Simulation summary

With r²SCAN, we obtain for the (103) face of YCo2Ge2 (space group I4/mmm) a work function of 4.3 eV.

With Meep, on r2SCAN+U with the gap of HSE06, we obtain for Cu2ScO4 (space group C2/c) a wire-grid extinction ratio at 193 nm of 15.7 dB and a wire-grid transmittance at 193 nm of 41 %.